Computed values

Fe2P-type Pd₂Ge by LDA → E_f -0.55 eV atom⁻¹
MnIn₂AlZn₂S₈ in C2/m by PET-OMat-S (machine-learned potential) → E_f -0.70 eV atom⁻¹
BeMg₅S₃Te₃ in Cm by PBEsol → E_f -1.01 eV atom⁻¹
zircon-type ScAsO₄ in I4₁/amd by LDA → E_f -2.49 eV atom⁻¹